Formula & Symmetry & Case & Theory & Remark & Result \\
\hline
LuO$_{3}$ & #63 & -1% biaxial strain parallel to (001) & PBEsol & without LO-TO splitting & top optical phonon 1177 cm⁻¹ \\
K3SeH & Pm-3m & - & rSCAN & - & theoretical band gap 3.50 eV \\
ordered MgS$_{0.4}$Se$_{0.2}$Te$_{0.4}$ & #8 & - & r²SCAN & - & mean electronic relative permittivity 4.472; long-wavelength refractive index (mean over directions) 2.115 \\
ZnRh$_{2}$Co & #65 & cell parameters taken from IrRh$_{2}$Zn & HSE06 & - & theoretical band gap 0.00 eV \\